First-principles data

At the WC level, Au substituting for Ag (site 2 of 3) in Co5Ag3 in P3m1 (16.7% Au) shows a density of states N(E) averaged over approximately EF ± 0.4 eV of 0.951 states/eV per atom, a spin polarization P close to the Fermi level of -67.08 %, a total magnetic moment per cell of 17.32 μ_B and a maximum atom-resolved spin moment of 1.793 μ_B.
According to HSE, Cu4Al3GaTe8 in C2 has a computed energy gap of 1.67 eV.
According to OFR2, the point defect Ir_i^{0} in IrMg2Si2 in P4/mbm (40 atoms per supercell) has a density of states N(E) averaged over approximately EF ± 0.4 eV of 0.215 states/eV per atom.
At the r²SCAN level, the point defect W_Lu in zircon lutetium vanadate (1-in-6 replacement) shows a unit cell dimension a of 6.930 angstrom, a unit-cell parameter c of 6.256 angstrom, a mean dopant–neighbour distance over the 8 closest atoms of 2.206 angstrom and a change in average atomic volume of -1.836 %.
At the HSE level, RhNb3 in Fm-3m (remark: doubtful: it includes the strain energy of another functional's geometry) shows a formation enthalpy of -0.29 eV per atom.
At the GGA-PBEsol level, the (100) surface of CaFeCoC2 in I-4m2 (10.2 Å film) shows a density of states N(E) averaged over approximately EF ± 0.2 eV of 0.507 states/eV per atom.
According to OFR2, SnNiRhHf in F-43m (remark: doubtful: it includes the strain energy of another functional's geometry) has a formation enthalpy of -0.60 eV per atom.
According to GGA-PBEsol, a (10-10) thin film of Ru5W (t_film ≈ 8 Å, surface ∥ parent {11-20}_hex) has a unit cell dimension a of 4.281 angstrom, a b of 4.709 angstrom, an avg. NN distance rNN of 2.619 angstrom and a thickness d from the bottommost to the topmost atom of 6.657 angstrom.
At the DFT-LDA level, Rh2FeGe in I4/mmm shows a density of states N(E) averaged over approximately EF ± 0.2 eV of 0.959 states/eV per atom, a mean magnitude of the group velocity on the Fermi surface of 2.626 10⁵ m/s, a spin polarization P close to the Fermi level of -59.44 % and a maximum atom-resolved spin moment of 2.802 μ_B.
According to HSE03, the (010) surface of NbMo5 in C2/m (4.5 Å film) has an electron work function of 4.42 eV.
According to r²SCAN, a (10-10) film of FeGa2Al6 (about 12 Å thick (on the ordered crystal's own axes), with Tl for the outermost Al) (remark: doubtful) has an electron work function of 4.15 eV.
At the MACE-MPA-0 (machine-learned potential) level, the point defect Vac_Al^{0} in Al3CrHf3Ge2 in P31m (27-atom cell, chemical potentials of the pure elements) shows a formation energy E_f of 1.77 eV.
According to PET-OMat-S (machine-learned potential), the point defect Vac_Sc^{0} (site 3 of 3) in Sn2HfSc3C2 in P3m1 (32-atom cell, chemical potentials of the pure elements) has a formation energy E_f of 4.85 eV.
According to DFT-LDA, the (11-20) surface of UCuGe in P-6m2 (8.2 Å film) has a γ_surf of 1.90 J/m².
According to r²SCAN, the (010) surface of Sc6SiS5 in C2/m (11.0 Å slab) has a γ_surf of 1.11 J/m².
According to GGA-PBEsol, a neutral In-on-As antisite (next to 4 In) in In7GaP6As2 in Pm (32-atom cell) has a computed HOMO-LUMO energy gap ΔEHL of 0.000 eV.
At the GGA-PBEsol level, the (100) surface of ZnSeF in C2 (13.6 Å slab) shows a conduction band minimum below the vacuum level of 4.79 eV.
According to r²SCAN+D3(BJ)-ATM, the (001) surface of Bi4Pt2Rh in C2/m (6.1 Å slab) (remark: doubtful: it includes the strain energy of another functional's geometry) has a γ_surf of 1.05 J/m².
According to HSE12s, the (10-10) surface of Ru3Sc3BP2 in P-62m (22.6 Å slab) has a density of states N(E) averaged over approximately EF ± 0.2 eV of 0.213 states/eV per atom.
According to GGA-PBEsol, In substituting for Zn in BaSr4Zn in P4/mmm (1 in 4) (remark: doubtful) has an energy of substitution of -0.67 eV.
According to GGA-PBEsol, a (0001) thin film of Sn4AuPt2 (approximately 9 Å thick, indexed in the ordered unit cell, with Ge on the outermost Sn sites) has an avg. NN distance rNN of 2.675 angstrom, a thickness d from the bottommost to the topmost atom of 6.690 angstrom and a minimum distance d_min from a substitution site to any atom in the rest of the slab of 2.606 angstrom.
At the sX-LDA level, the (100) surface of ZnCd2S2Te in Imm2 (6.2 Å slab) (remark: doubtful: the cells may differ in a second way, such as a distortion that only some of them made, so their differences needn't come from the stated change) shows a computed direct band gap of 2.000 eV.
According to r²SCAN, the point defect Bi_Te (next to 4 Cd) in Cd3Mg3Se4Te2 in P3m1 (1-in-8 replacement) (remark: doubtful) has a computed widest DOS gap near the Fermi level EF of 0.383 eV.
According to HSE12, Sn3ZrS5BrTe2 in P1 (intermediate pair configuration) has a density of states N(E) averaged over approximately EF ± 0.4 eV of 0.191 states/eV per atom.